* beta-GaSe (space group P6_3/mmc), sheet, 2 layers: PBE+D3(BJ) energy of cleavage 0.3 J/m²
* (1 1 0)-oriented TaTiAl8 surface (space group P2/m), 5.1 Å film: CHGNet 0.3.0 (machine-learned potential) E_surf 0.9 J/m²